Calculated properties

- NbAu<sub>2</sub> in I4/mmm, W substitutional on Nb (WNb), 1 in every 9 substituted: vdW-DF2 (remark: doubtful: it includes the strain energy of another functional's geometry) substitutional energy 1.31 eV
- MnCo<sub>3</sub>Al<sub>4</sub> in P4/mmm, neutral Co vacancy (VCo) (site 2 of 2), 32-atom simulation cell: r²SCAN (remark: doubtful) avg. 1NN radial relaxation around the defect (+ outward, − inward) -0.041 Å, largest displacement magnitude among host-lattice atoms 0.058 Å
- LaZrNi<sub>2</sub>Ge<sub>2</sub> in P-3m1, neutral Ge vacancy (VGe), 24-atom simulation cell: r²SCAN avg. 1NN radial relaxation around the defect (+ outward, − inward) 0.093 Å, largest displacement magnitude among host-lattice atoms 0.363 Å
- lithium azide (LiN<sub>3</sub>) in C2/m, (010) face, 8.2 Å thick film: TASK E<sub>vac</sub> − E<sub>VBM</sub> 6.08 eV